DFT results

LAK run on Al6PdCa (No. 123), -2.4% equibiaxial strain in (001) finished: density of states within about 0.2 eV of the Fermi energy = 0.266 states/eV per atom
r²SCAN+D3(BJ)-ATM run on In2AgNaS2Te2 (No. 5) finished: average volume per atom = 29.3 Å³/atom
DFT (PBEsol) run on InAuZr (No. 186) finished: E_f = -0.49 eV/atom
PET-OMat-S (machine-learned potential) run on Al4AsSb3 (P3m1) (remark: without LO-TO splitting) finished: top zone-centre optical mode = 344 cm⁻¹
r2SCAN meta-GGA run on SnBeBaO4 (No. 8) finished: reciprocal of the direction-averaged inverse hole effective mass = 2.728 m₀
PET-MAD-S 1.6 (machine-learned potential) run on CuPtMg2 (No. 123) (remark: doubtful: it relaxed to a cell whose proportions differ from the given one's by over 8%) finished: K0 = 97 GPa
DFT (PBEsol) run on ZrSi3C4 (No. 115) (remark: without LO-TO splitting) finished: top zone-centre optical mode = 829 cm⁻¹
SevenNet-l3i5 (machine-learned potential) run on Fe3Mn (No. 194) finished: average volume per atom = 10.7 Å³/atom
r2SCAN meta-GGA run on Sn2Pd (No. 225) finished: lattice parameter a = 6.478 angstrom, ρ = 8.401 g/cm³, nearest-neighbor distance averaged over all atoms = 2.805 angstrom, shortest Sn nearest-neighbour distance = 2.805 angstrom, maximum first-shell Sn–neighbour separation r_max = 2.805 angstrom
r²SCAN+SOC run on InAgTe2 (No. 122) finished: calculated minimum direct energy gap = 0.360 eV [experimental value: smallest direct gap = 1.12 eV (300 K, absorption)]
rSCAN run on MnYSi (No. 129), constrained to the LaMnSi lattice finished: density of states within about 0.2 eV of the Fermi energy = 0.587 states/eV per atom, near-EF spin polarization = -62.36 %, largest local magnetic moment (spin contribution) = 2.578 Bohr magnetons
r2SCAN meta-GGA run on ReB2-type RuB2, +2% uniaxial strain parallel to [0001] finished: average Poisson strain = -0.484 %